Simulation summary

Sr2PbSnO6 [Fm-3m]
functional: MACE-MPA-0 (machine-learned potential)
longitudinal speed of sound in a polycrystal: 5.212 km/s
transverse speed of sound in a polycrystal: 2.421 km/s
elastic Debye temperature: 330.3 K

MnFeNiAl [F-43m]
functional: MACE-MPA-0 (machine-learned potential)
longitudinal speed of sound in a polycrystal: 6.161 km/s
transverse speed of sound in a polycrystal: 3.367 km/s
elastic Debye temperature: 490.2 K